Computed values

[DFT-LDA] Sn2S3Se in #8: hole mass (harmonic mean over directions) = 0.553 m_e
[PBE+D3(BJ)] TaMoS2Te2 in #187, selenium-for-sulfur substitution, sublattice concentration 1/8: lattice constant a = 3.381 Å, lattice constant c = 12.93 Å, mean distance from the doped site to its 3 nearest neighbours = 2.623 Å, change in volume per atom = 1.145 %